Calculated properties

ωB97M-V//ωB97X-D3(BJ) gives the gas-phase ion-pair formation e⁻ + CoCp(CO)(SMe2) → Co(CO)(SMe2)⁺ + Cp⁻ + e⁻ (remark: not checked against measurements; a ground state's spin is unsure) a reaction threshold energy from thermochemistry at 0 K of 6.90 eV.
CCSD(T)//ωB97X-D3(BJ) predicts that gas-phase dissociative electron capture by [AlCl₃(py)] producing Cl⁻ and neutral [AlCl₂(py)] (py: pyridine) (remark: not checked against measurements) has a reaction threshold energy from thermochemistry at 0 K of 1.84 eV.
ωB97M-V//ωB97X-D3(BJ) predicts that the gas-phase dissociative ionization e⁻ + SiH(NMe2)3 → SiH(NMe2)2 + NMe2⁺ (rearranged) + 2 e⁻ (remark: not checked against measurements) has a reaction threshold energy from thermochemistry at 0 K of 9.96 eV.
B2GP-PLYP-D3(BJ)//ωB97X-D3(BJ) predicts that the gas-phase ion-pair formation e⁻ + SeMe(NiPr2) → SeMe⁻ + NiPr2⁺ (rearranged) + e⁻ (remark: not checked against measurements) has a reaction threshold energy from thermochemistry at 0 K of 4.90 eV.
r2SCAN-D4//ωB97X-D3(BJ) predicts that the gas-phase dissociative ionization e⁻ + GeMe3(NiPr2) → GeMe3 + NiPr2⁺ (rearranged) + 2 e⁻ (remark: not checked against measurements) has a reaction threshold energy from thermochemistry at 0 K of 7.53 eV.
r2SCAN-D4//ωB97X-D3(BJ) gives the gas-phase dissociative ionization e⁻ + YCl2(OSiMe3) → YCl2 + OSiMe3⁺ (rearranged) + 2 e⁻ (remark: not checked against measurements) a reaction threshold energy from thermochemistry at 0 K of 11.78 eV.
r2SCAN-D4//ωB97X-D3(BJ) predicts that the gas-phase dissociative ionization e⁻ + Me2S → SMe⁺ (rearranged) + CH3 + 2 e⁻ (parent molecule: dimethyl sulfide) (remark: not checked against measurements) has a reaction threshold energy from thermochemistry at 0 K of 10.83 eV.
CCSD(T)//ωB97X-D3(BJ) gives the gas-phase reaction e + SF$_{5}$Br → SF$_{5}$ + Br⁺ + 2e (remark: not checked against measurements) a reaction threshold energy from thermochemistry at 0 K of 13.58 eV.